{"compound": "Cs2ClF", "space_group": "R-3m", "method": "r²SCAN+rVV10", "CBM effective mass [m0]": 0.43}
{"compound": "Ca2AgZn3Ge4", "space_group": "P-4m2", "method": "r2SCAN", "real part of the dielectric function at 633 nm": 2.5, "imaginary part of the relative permittivity at 633 nm": 20}
{"compound": "BaCuMg2S4", "space_group": "Cmcm", "method": "r2SCAN", "interband contribution to ε_2 at 3 eV": 0.42, "interband contribution to ε_2 at 5 eV": 6.2}
{"compound": "V2CoRh3", "space_group": "Cmmm", "method": "r2SCAN", "remark": "metallic, and in good metals electrons carry most of the heat", "ratio of bulk to shear moduli (K/G)": 1.88, "longitudinal wave velocity [km/s]": 6.21, "shear-wave speed c_s [km/s]": 3.47, "average elastic wave velocity v_m [km/s]": 3.86, "T_Debye [K]": 488, "amorphous limit of the lattice thermal conductivity [W m-1 K-1]": 1.3}
{"compound": "ScZrTe3", "space_group": "C2/m", "method": "r²SCAN+rVV10", "nearest-neighbour bond length d(Zr–Te) [Å]": 2.88, "nearest-neighbour bond length d(Sc–Te) [Å]": 2.89}
{"compound": "CeTbSe2S", "space_group": "Cmcm", "method": "r²SCAN+rVV10", "formation enthalpy [eV/atom]": -2.3}
{"compound": "Fe2RuGa", "space_group": "P4/mmm", "method": "r2SCAN", "mean atomic volume [Å³ per atom]": 13}
{"compound": "Ho2NBr3", "space_group": "C2/m", "method": "r²SCAN+rVV10", "remark": "4f levels left out", "computed bandgap [eV]": 2.1}
{"compound": "La8P3NSe4", "space_group": "R-3m", "method": "r²SCAN+rVV10", "n(La 5d) per atom summed over filled states": 1.9, "band center ε_5d − E_F of occupied La states [eV]": -2.85, "n(La 4f) per atom summed over filled states": 0.2, "band center ε_4f − E_F of occupied La states [eV]": -2.40, "n(P 3p) per atom summed over filled states": 3.7, "band center ε_3p − E_F of occupied P states [eV]": -2.59}
{"compound": "TaNb12Au3", "space_group": "Pmmm", "method": "r2SCAN", "mean Bader basin volume V_Bader of Ta [Å³]": 19.8, "mean Bader basin volume V_Bader of Nb [Å³]": 16.4, "mean Bader basin volume V_Bader of Au [Å³]": 23.1}
{"compound": "K4TlY3O8", "space_group": "R-3m", "method": "r2SCAN", "n(Y 4d) per atom summed over filled states": 1.2, "centroid of the occupied Y 4d PDOS (E_VBM = 0) [eV]": -1.78, "n(O 2p) per atom summed over filled states": 5.0, "centroid of the occupied O 2p PDOS (E_VBM = 0) [eV]": -1.19}
{"compound": "CH3EuO7S", "space_group": "P41", "method": "r²SCAN+rVV10", "E_VBM − E_VBM(opposite spin) [eV]": 0.15, "energy separation between the spin-up and spin-down conduction band minima [eV]": 3.92}
{"compound": "Y2RhGe3", "space_group": "Pmm2", "method": "r2SCAN", "nearest-neighbour bond length d(Rh–Ge) [Å]": 2.39, "minimum Ge–Ge interatomic distance [Å]": 2.45, "nearest-neighbour bond length d(Y–Rh) [Å]": 3.00, "nearest-neighbour bond length d(Y–Ge) [Å]": 3.04}
{"compound": "GdTaC2", "space_group": "R-3m", "method": "r2SCAN", "density of states at the Fermi energy [per eV per atom]": 0.15}
{"compound": "VPt9Ga2", "space_group": "P4/mmm", "method": "r2SCAN", "bulk elastic modulus [GPa]": 243}
{"compound": "La6GeP2Se3", "space_group": "C2/m", "method": "r²SCAN+rVV10", "L* (CIELAB colour)": 56, "CIELAB a*": -2, "color parameter b*": -9, "chroma (C*_ab)": 9}
{"compound": "Na2PuSnTe4", "space_group": "P2/m", "method": "r²SCAN+rVV10", "plutonium 6d density of states at the Fermi energy per eV per plutonium atom": 0.26, "plutonium 5f density of states at the Fermi energy per eV per plutonium atom": 0.39, "tin 5s density of states at the Fermi energy per eV per tin atom": 0.58, "tin 5p density of states at the Fermi energy per eV per tin atom": 0.042, "tellurium 5s density of states at the Fermi energy per eV per tellurium atom": 0.004, "tellurium 5p density of states at the Fermi energy per eV per tellurium atom": 0.41}
{"compound": "C8H6N2S3", "space_group": "P21/c", "method": "r²SCAN+rVV10", "formation energy relative to the convex hull [meV/atom]": 181, "cohesion energy [eV/atom]": 4.97, "density [g/cc]": 1.70}
{"compound": "Co4(SeO3)3Cl2", "space_group": "Pnma", "method": "r²SCAN+U", "nearest-neighbour bond length d(Se–O) [Å]": 1.67, "nearest-neighbour bond length d(Co–O) [Å]": 2.03, "nearest-neighbour bond length d(Co–Cl) [Å]": 2.38}
{"compound": "CaLa2PdO6", "space_group": "P21/c", "method": "r2SCAN", "n(La 5d) per atom summed over filled states": 1.2, "centroid of the occupied La 5d PDOS (E_VBM = 0) [eV]": -2.47, "n(La 4f) per atom summed over filled states": 0.2, "centroid of the occupied La 4f PDOS (E_VBM = 0) [eV]": -1.61, "n(Pd 4d) per atom summed over filled states": 7.8, "centroid of the occupied Pd 4d PDOS (E_VBM = 0) [eV]": -3.46}
{"compound": "SrYSi4N7", "space_group": "P63mc", "method": "r2SCAN", "nearest-neighbour bond length d(Si–N) [Å]": 1.70, "nearest-neighbour bond length d(Y–N) [Å]": 2.30, "nearest-neighbour bond length d(Sr–N) [Å]": 2.93}
{"compound": "ordered Mg0.5Hg0.5Se", "space_group": "Pmn21", "method": "r²SCAN+rVV10", "electron effective mass along a [m0]": 0.10, "electron effective mass along [010] [m0]": 0.14, "electron effective mass along the c axis [m0]": 0.16}
{"compound": "Ba2Pd3Al9", "space_group": "C2/c", "method": "r2SCAN", "nearest-neighbour bond length d(Pd–Al) [Å]": 2.64, "minimum Al–Al interatomic distance [Å]": 2.68, "nearest-neighbour bond length d(Ba–Al) [Å]": 3.18}
{"compound": "BaAg2RuF8", "space_group": "P2/m", "method": "r2SCAN", "shear modulus [GPa]": 13.2, "elastic modulus [GPa]": 35.9, "lateral contraction ratio ν": 0.36, "density [g/cc]": 5.33, "bulk modulus of elasticity [GPa]": 34.7, "A_U": 2.2}
{"compound": "Ir2Te3", "space_group": "Pbcn", "method": "r2SCAN", "product of resistivity and electron mean free path along the least favourable axis [×10⁻¹⁶ Ω m²]": 371}
{"compound": "Ni2Mn3Cr(PO4)6", "space_group": "P1", "method": "r²SCAN+U", "mean Bader basin volume V_Bader of Ni [Å³]": 10.2, "mean Bader basin volume V_Bader of Mn [Å³]": 6.9, "mean Bader basin volume V_Bader of Cr [Å³]": 7.5, "mean Bader basin volume V_Bader of P [Å³]": 2.8, "mean Bader basin volume V_Bader of O [Å³]": 14.5}
{"compound": "BaEuAg2Te2F2", "space_group": "P4mm", "method": "r2SCAN", "on-site magnetic moment m_Eu [Bohr magnetons]": 6.79}
{"compound": "AgVO2F2", "space_group": "P21/m", "method": "r2SCAN", "formation energy relative to the convex hull [meV/atom]": 9, "cohesion energy [eV/atom]": 4.70, "density [g/cc]": 4.84}
{"compound": "YCr6Ge6", "space_group": "Amm2", "method": "r2SCAN", "logarithmic volume derivative of the magnetic moment": 1.60, "bulk modulus of elasticity [GPa]": 78.1}
{"compound": "C6H8N2O3S", "space_group": "P21/c", "method": "r²SCAN+rVV10", "CBM effective mass [m0]": 3.10}
{"compound": "V4Ru5Ir", "space_group": "C2/m", "method": "r2SCAN", "nearest-neighbour bond length d(V–Ru) [Å]": 2.46, "nearest-neighbour bond length d(V–Ir) [Å]": 2.56}
{"compound": "HfPd6Au5", "space_group": "Cmmm", "method": "r2SCAN", "bare intraband plasma frequency ħω_p [eV]": 4.82, "smallest eigenvalue of the unscreened plasma frequency tensor [eV]": 4.69, "negative of the ratio of the real to the imaginary part of the permittivity at 633 nm": 0.07, "total solar absorptance of an opaque surface [%]": 39, "light transmittance τ_v of a 10 nm layer [%]": 21, "spectral width of the indefinite-permittivity range [eV]": 0.00}